{"compound": "amorphous In-Ga-Zn oxide (In:Ga:Zn = 3:1:1)", "system": "In atom (with a share of the trapped electrons; neighbours O at 2.09, 2.15 and 2.17 Å; nearest metal Zn at 2.60 Å; 4.52 Å from the defect) at interstitial H (charge -1; as a hydroxyl; nearest metals Zn at 2.4 Å, In at 2.6 Å, Ga at 2.6 Å, In at 2.7 Å and In at 2.9 Å)", "method": "LAK on r2SCAN geometries", "remark": "such values missed their lab check, which had only other elements; a learned potential made the glass; metals trap two of the electrons, and in HSE06 such forms are almost never as stable as charge +1; includes a lasting rearrangement of the glass", "quadrupole coupling C_Q of ¹¹⁵In [MHz]": -286, "field-gradient asymmetry η": 0.70}
{"compound": "amorphous indium gallium oxide with an atomic In:Ga ratio of 2:1", "system": "In atom (bonded to 6 O; 3.12 Å from the defect) at an O vacancy holding two H (charge +2; as one H on metal and a hydroxyl; the missing O was bonded to 2 In and 2 Ga; nearest metals Ga at 1.8 Å, Ga at 1.9 Å, In at 2.7 Å, In at 3.2 Å and Ga at 3.5 Å)", "method": "LAK on r2SCAN geometries", "remark": "such values missed their lab check, which had only other elements; a learned potential made the glass; includes a lasting rearrangement of the glass", "quadrupole coupling C_Q of ¹¹⁵In [MHz]": -316}
{"compound": "non-crystalline In–Ga–Zn oxide with [In]:[Ga]:[Zn] = 1:2:1", "system": "In atom (bonded to 6 O; to 5 O without the defect; 3.97 Å from the defect) at an O vacancy holding two H (charge 0; as two H on metals; the missing O was bonded to 2 Ga and 1 Zn; nearest metals Zn at 1.7 Å, Ga at 1.9 Å, Ga at 2.1 Å, Ga at 3.1 Å and Zn at 3.3 Å)", "method": "r2SCAN meta-GGA", "remark": "such values missed their lab check, which had only other elements; a learned potential made the glass", "quadrupole coupling C_Q of ¹¹⁵In [MHz]": 240, "field-gradient asymmetry η": 0.28}
{"compound": "amorphous indium gallium oxide with an atomic In:Ga ratio of 3:1", "system": "In atom (bonded to 6 O; 2.97 Å from the defect) at interstitial H (charge -1; as a hydroxyl; nearest metals Ga at 2.4 Å, In at 2.6 Å, In at 2.7 Å, In at 2.8 Å and In at 2.9 Å)", "method": "r2SCAN meta-GGA", "remark": "such values missed their lab check, which had only other elements; a learned potential made the glass; metals trap two of the electrons, and in HSE06 such forms are almost never as stable as charge +1; includes a lasting rearrangement of the glass; the sign means little, as η is near 1", "quadrupole coupling C_Q of ¹¹⁵In [MHz]": 233, "field-gradient asymmetry η": 0.95}
{"compound": "InGaZnO4 quenched into the amorphous state at 3 K ps⁻¹", "system": "In atom (bonded to 5 O at 2.08 to 2.23 Å), melt-quench model no. 6, without defects", "method": "LAK on r2SCAN geometries", "remark": "such values missed their lab check, which had only other elements; a learned potential made the glass", "quadrupole coupling C_Q of ¹¹⁵In [MHz]": -245}
{"compound": "amorphous indium zinc oxide with an atomic In:Zn ratio of 2:1", "system": "In atom (bonded to 5 O; to 6 O without the defect; 2.45 Å from the defect) at an O vacancy holding two H (charge +2; as one H on metal and a hydroxyl; the missing O was bonded to 4 In; nearest metals In at 1.9 Å, In at 2.0 Å, In at 2.4 Å, In at 2.6 Å and In at 3.3 Å)", "method": "HSE06 on r2SCAN geometries", "remark": "such values missed their lab check, which had only other elements; a learned potential made the glass; includes a lasting rearrangement of the glass", "quadrupole coupling C_Q of ¹¹⁵In [MHz]": 282}
{"compound": "amorphous indium zinc oxide with an atomic In:Zn ratio of 1:2", "system": "In atom (bonded to 6 O; 3.66 Å from the defect) at an O vacancy (charge 0; the missing O was bonded to 4 Zn; nearest metals Zn at 1.6 Å, Zn at 1.7 Å, Zn at 1.8 Å, Zn at 2.4 Å and Zn at 3.4 Å)", "method": "LAK on r2SCAN geometries", "remark": "such values missed their lab check, which had only other elements; a learned potential made the glass; the sign means little, as η is near 1", "quadrupole coupling C_Q of ¹¹⁵In [MHz]": -222}
{"compound": "amorphous indium zinc oxide with an atomic In:Zn ratio of 5:1", "system": "In atom (bonded to 5 O at 2.08 to 2.15 Å), melt-quench model no. 4, without defects", "method": "LAK on r2SCAN geometries", "remark": "such values missed their lab check, which had only other elements; a learned potential made the glass", "quadrupole coupling C_Q of ¹¹⁵In [MHz]": 196}
{"compound": "non-crystalline In–Ga–Zn oxide with [In]:[Ga]:[Zn] = 10:1:1", "system": "In atom (bonded to 6 O; 3.95 Å from the defect) at an O vacancy holding two H (charge 0; as two H on metals; the missing O was bonded to 2 In and 1 Ga; nearest metals In at 1.8 Å, In at 2.1 Å, Ga at 2.9 Å, In at 3.2 Å and In at 3.5 Å)", "method": "HSE06 on r2SCAN geometries", "remark": "such values missed their lab check, which had only other elements; a learned potential made the glass", "quadrupole coupling C_Q of ¹¹⁵In [MHz]": -177}
{"compound": "amorphous indium zinc oxide with an atomic In:Zn ratio of 1:1", "system": "In atom (bonded to 5 O at 2.05 to 2.31 Å), melt-quench model no. 5, without defects", "method": "LAK on r2SCAN geometries", "remark": "such values missed their lab check, which had only other elements; a learned potential made the glass", "quadrupole coupling C_Q of ¹¹⁵In [MHz]": 104}
{"compound": "amorphous In-Ga-Zn oxide (In:Ga:Zn = 1:4:1)", "system": "In atom (bonded to 5 O; 3.99 Å from the defect) at an O vacancy holding two H (charge +2; as one H on metal and a hydroxyl; the missing O was bonded to 2 Ga and 1 Zn; nearest metals Ga at 1.8 Å, Ga at 1.9 Å, Zn at 2.6 Å, Ga at 2.9 Å and Ga at 3.7 Å)", "method": "r2SCAN meta-GGA", "remark": "such values missed their lab check, which had only other elements; a learned potential made the glass", "quadrupole coupling C_Q of ¹¹⁵In [MHz]": -136, "field-gradient asymmetry η": 0.40}
{"compound": "amorphous indium gallium oxide with an atomic In:Ga ratio of 1:2", "system": "In atom (bonded to 6 O; 3.37 Å from the defect) at interstitial H (charge -1; as H on metal; nearest metals Ga at 1.8 Å, In at 2.0 Å, In at 2.7 Å, Ga at 3.2 Å and In at 3.4 Å)", "method": "r2SCAN meta-GGA", "remark": "such values missed their lab check, which had only other elements; a learned potential made the glass; usually not the lowest form at this charge", "quadrupole coupling C_Q of ¹¹⁵In [MHz]": -142, "field-gradient asymmetry η": 0.29}
{"compound": "non-crystalline In–Ga–Zn oxide with [In]:[Ga]:[Zn] = 2:3:1", "system": "In atom (with a share of the trapped electrons; neighbours O at 2.10, 2.10, 2.29, 2.42 and 2.51 Å; nearest metal In at 2.88 Å; 3.04 Å from the defect) at interstitial H (charge -1; as a hydroxyl; nearest metals Ga at 2.5 Å, In at 2.6 Å, In at 2.7 Å, In at 3.0 Å and In at 3.2 Å)", "method": "r2SCAN meta-GGA", "remark": "such values missed their lab check, which had only other elements; a learned potential made the glass; it may ionize in a larger cell; metals trap two of the electrons, and in HSE06 such forms are almost never as stable as charge +1; the sign means little, as η is near 1", "quadrupole coupling C_Q of ¹¹⁵In [MHz]": 252, "field-gradient asymmetry η": 0.84}
{"compound": "non-crystalline In–Ga–Zn oxide with [In]:[Ga]:[Zn] = 1:3:6", "system": "In atom (bonded to 4 O at 2.01 to 2.11 Å), melt-quench model no. 7, without defects", "method": "LAK on r2SCAN geometries", "remark": "such values missed their lab check, which had only other elements; a learned potential made the glass", "quadrupole coupling C_Q of ¹¹⁵In [MHz]": -269}
{"compound": "non-crystalline In–Ga–Zn oxide with [In]:[Ga]:[Zn] = 2:1:3", "system": "In atom (bonded to 5 O; to 6 O without the defect; 2.28 Å from the defect) at an O vacancy with one H 2.6 Å away (charge -1; as H on metal; the missing O was bonded to 3 In and 1 Zn; the metals nearest to the vacant site are In at 1.8 Å, Zn at 2.3 Å, In at 2.3 Å, In at 2.6 Å and Zn at 2.8 Å)", "method": "r2SCAN meta-GGA", "remark": "such values missed their lab check, which had only other elements; a learned potential made the glass; it may ionize in a larger cell; metals trap two of the electrons, and in HSE06 such forms are almost never as stable as charge +1; the sign means little, as η is near 1", "quadrupole coupling C_Q of ¹¹⁵In [MHz]": 125, "field-gradient asymmetry η": 0.92}
{"compound": "non-crystalline In–Ga–Zn oxide with [In]:[Ga]:[Zn] = 2:1:1", "system": "In atom (bonded to 6 O; 3.76 Å from the defect) at interstitial H (charge -1; as a hydroxyl; nearest metals Ga at 2.2 Å, Zn at 2.3 Å, In at 2.4 Å, In at 3.0 Å and In at 3.0 Å)", "method": "LAK on r2SCAN geometries", "remark": "such values missed their lab check, which had only other elements; a learned potential made the glass; it may ionize in a larger cell; metals trap two of the electrons, and in HSE06 such forms are almost never as stable as charge +1; the sign means little, as η is near 1", "quadrupole coupling C_Q of ¹¹⁵In [MHz]": -160}